Computed values

TASK run on Al on Si's site with added H near the interface of nitrided SiO2 on the polar faces of 4H-SiC, 0.5 Å into 4H-SiC from interface 1, Si face (0001) of 4H-SiC against nitrided SiO2 (remark: one site in one model; its depth differs with its charge; the same calculation in HSE06 missed its lab check) finished: thermodynamic charge-state transition energy (0/-2) measured from the valence band top of 4H-SiC = 1.80 eV